At the r2SCAN+rVV10 level, BiAl2Rh2 (P3m1, No. 156) shows a net moment of 0.00 μB/atom.
At the r2SCAN+rVV10 level, Ge2SiS6 (R-3m, No. 166) shows a net moment of 0.00 μB/atom.
According to r2SCAN+U+rVV10, NaFeO4Se (P2_12_12_1, No. 19) has a net moment of 0.00 μB/atom.
According to DFT-r2SCAN, Sr4S3 (P-3m1, No. 164) has a net moment of 0.00 μB/atom.
At the r2SCAN+U level, MnO (Pca21) shows a net moment of 0.00 μB/atom.
According to DFT-r2SCAN, ScSi2O6 (C2/m) has a net moment of 0.00 μB/atom.
According to r2SCAN+U, Fe2NiMgO6 (P-3m1, No. 164) (remark: the magnetic order is undecided) has a net moment of 0.00 μB/atom.
According to r2SCAN+U, Ti2Y2CaO7 (Cm, No. 8) has a net moment of 0.08 μB/atom.
At the r2SCAN+U level, TcCrSr2O6 (R-3, No. 148) shows a net moment of 0.10 μB/atom.
At the DFT-r2SCAN level, Ru4Si3 (Pnma) shows a net moment of 0.00 μB/atom.
At the r2SCAN+rVV10 level, 1T-iron ditelluride (P-3m1, No. 164) shows a net moment of 0.00 μB/atom.
According to r2SCAN+rVV10, Sb3Te5 (I4/mmm) has a net moment of 0.00 μB/atom.